CuMo4Pt3 in Amm2 by DFT (PBEsol) -> formation energy from the elements -0.21 eV atom⁻¹
Ga3Rh2Y in P6/mmm by HSE06 hybrid DFT (remark: doubtful: it includes the strain energy of another functional's geometry) -> formation energy from the elements -0.91 eV atom⁻¹